Simulation summary

monoclinic Sn₃Se₄ (space group C2/m), (0 0 1) facet, 12.4 Å thick layer by HISS → calculated band gap 0.34 eV